Simulation summary

Within GGA-PBEsol, the (110) facet of GdPtSi (I41md, No. 109) (4.3 Å thick) is found to have a net magnetic moment of 2.34 μB/atom.
Within v2-sregTM, a two-dimensional crystal of VSe2 (vanadium diselenide) (Cmce, No. 64) (1L) is found to have a net magnetic moment of 0.33 μB/atom.